Q: What does detailed balance with unit sticking on r2SCAN+rVV10//rev-vdW-DF2 give for Zn(C2H5)2 on the (110) surface of molybdenum (remark: the same calculation in rev-vdW-DF2 missed its lab check on binding energies; some starts fell apart, so it may be short-lived)?
A: The base-10 logarithm of the desorption rate constant in s⁻¹ at 200 °C is -4.5, the base-10 logarithm of the desorption rate constant in s⁻¹ at 300 °C is -0.8 and the base-10 logarithm of the desorption rate constant in s⁻¹ at 400 °C is 1.7.

Q: What does PBEsol + transition-state theory with r2SCAN vibrations give for Si vacancy in HfSi2 (Cmcm) (remark: the same calculation in r2SCAN missed its lab check on diffusion in compounds)?
A: The log₁₀ of the defect's own diffusivity parallel to b (cm²/s, not multiplied by defect concentration) at 300 °C is -16.3.

Q: What does ωB97M-V//PBE0-D3(BJ) give for the gas-phase reaction cyclo[CH2CH2CH2CH2CHCH] → cyclo[CH2CH2CH2CHCHCH] + H (remark: not checked against measurements)?
A: The enthalpy change for the reaction at 298 K is 348.7 kJ/mol.

Task: estimate the PBEsol ΔSCF on r2SCAN+rVV10 geometries result for a Si atom (bonded to 3 O and C, and to O of the surface) of intact adsorbed Si(nPr)(OMe)3 on dried amorphous SiO2, with strained, exposed Si and 1.4 free OH per nm² (coverage 0.69 per nm²) (remark: its lab check passed, but had no case like this; one small patch, and a learned potential made the glass; the surface is metastable, as it has a lower form).
Answer: Si 2p3/2 BE (vs. E_vac of the adsorbate-free surface, one-point calibration to experiment) 108.45 eV and XPS chemical shift of Si 2p3/2 from the substrate component -0.12 eV

Q: What does harmonic transition-state theory on r2SCAN+rVV10//rev-vdW-DF2 give for the reaction CCHCH2CCCHCHC* → CCH2CHC* + CCHCHC* on Ir(111) (remark: the same calculation in rev-vdW-DF2 missed its lab check on barriers)?
A: The log10 of the forward rate constant in s⁻¹ at 200 °C is -2.9, the log10 of the forward rate constant in s⁻¹ at 300 °C is -0.1, the log10 of the forward rate constant in s⁻¹ at 400 °C is 1.9 and the 300 °C reverse rate constant per site at unit coverages, log10(k/s⁻¹) is -2.4.

Q: What does HSE06 on r2SCAN geometries give for a Zn atom (bonded to 4 O; 3.42 Å from the defect) at interstitial H (charge +1; as a hydroxyl; nearest metals Ga at 2.6 Å, In at 2.8 Å, Ga at 2.9 Å, Zn at 3.0 Å and Zn at 3.4 Å) in low-density a-InGaZnO4 model with ρ = 4.75 g·cm⁻³ (remark: such values missed their lab check; a learned potential made the glass; the sign means little, as η is near 1)?
A: The ⁶⁷Zn quadrupole coupling constant (C_Q) is 7.7 MHz.

Q: What does HSE06 on r2SCAN geometries give for a Zn atom (neighbours O at 1.93, 1.94, 1.97 and 2.33 Å; nearest metal Zn at 2.59 Å; 2.06 Å from the defect) at an O vacancy (charge +1; the missing O was bonded to 1 Ga and 3 Zn; nearest metals Ga at 1.8 Å, Zn at 2.1 Å, Zn at 2.2 Å, Zn at 2.2 Å and In at 2.9 Å) in amorphous indium gallium zinc oxide with an atomic ratio of In:Ga:Zn = 1:1:2 (remark: not checked against measurements; a learned potential made the glass; it may ionize in a larger cell; the isotropic part lacks core polarization; this form is never the stable one in HSE06)?
A: The ⁶⁷Zn isotropic hyperfine parameter A_iso is 51.2 MHz, the ⁶⁷Zn hyperfine coupling A_xx (smallest-magnitude principal value) is 47.9 MHz, the ⁶⁷Zn HFC tensor principal value of intermediate magnitude is 48.5 MHz and the ⁶⁷Zn hyperfine coupling A_zz (largest-magnitude principal value) is 57.1 MHz.

Task: estimate the ωB97M-V//r2SCAN+rVV10 result for the reaction [C4H10O3P]H* + Hf(NMe2)4 → [C4H10O3P]Hf(NMe2)3* + HNMe2 (Hf(NMe2)4 = tetrakis(dimethylamido)hafnium) at a full inhibitor layer of butylphosphonic acid (bound by BuPO3H2 + OH* → PC4H10O3* + H2O; 3.3 per nm²) on amorphous HfO2 surface with an OH density of 6.7 nm⁻² (lateral cell area: 1.19 nm²) (remark: not checked against measurements; from a constrained structure, not a true saddle; one patch of a glass that a learned potential made; the top may be a constrained point on the way into the layer).
Answer: transition-state energy relative to the separated reactants -0.57 eV